First-principles data

AM05 run on In7GaP6As2 [Pm], neutral In-on-As antisite (next to 4 In), 32-atom cell, from the pure elements (remark: doubtful: it includes the strain energy of another functional's geometry) finished: ΔEf = 2.2 eV